formula & symmetry & theory & electron Frohlich coupling & electron polaron binding [meV] & electron polaron mass [m_e] \\
\hline
ZrSe2 (zirconium diselenide) & P63mc, hexagonal & r2SCAN+rVV10 and r2SCAN & 1.67 & 45 & 1.1 \\